With DFT (r2SCAN), we obtain for amorphous W52B40Hf8 (remark: a learned potential made the glass; this method failed its lab check) a total thermal conductivity κ_tot at 600 K of 8.53 W/(m K).
Calculations on W0.74Al0.05N0.21 glass with DFT (r2SCAN) (remark: a learned potential made the glass) yield a Kubo-Greenwood resistivity at room temperature of 187 μΩ·cm.